Task: estimate the r2SCAN result for B1 LuSe.
Answer: crystallographic density D_x 9.57 g/cc, cohesive energy of the solid 5.19 eV per atom and electronic density of states at the Fermi level N(E_F) 0.462 per eV per atom

Task: estimate the r2SCAN result for Lu2Zr3O9 (P1).
Answer: crystallographic density D_x 7.47 g/cc, energy above the convex hull of competing phases 29 meV atom⁻¹ and cohesive energy of the solid 7.43 eV per atom